CaBi, (10-10) slab, approximately 13 Å thick, with Mg on the outermost Ca sites
functional: DFT-r2SCAN
N(E) within ~0.2 eV of E_F: 0.389 states/eV per atom

Fe4Pt (I4/m)
functional: PBEsol+DMFT
largest persistent d-electron local moment in the paramagnet: 2.281 Bohr magnetons
maximum equal-time d-shell moment: 2.614 Bohr magnetons

Mg4IrRh3(10-10) (R-3m), d_slab = 6.3 Å
functional: BEEF-vdW
work function: 4.3 eV

ZnSiSb2(110) (I-42d), d_slab = 8.5 Å
functional: DFT-PBEsol
EA: 4.6 eV

AuAsTe (C2/m)
functional: MACE-MPA-0 (machine-learned potential)
volume: 26 Å³ per atom

RhPd5 (P4/mmm), (110) surface, 7.7 Å film
functional: OFR2
remark: doubtful
N(E) within ~0.2 eV of E_F: 2.027 states/eV per atom

La3Ir7Pt2 (C2/m)
functional: HSE12s
N(E) within ~0.4 eV of E_F: 0.572 states/eV per atom

Y3MnAl3Ge2 (P-62m), neutral Y vacancy, 27-atom cell
functional: HSE12s
remark: not the ground state; doubtful
total magnetic moment per cell: 10.71 Bohr magnetons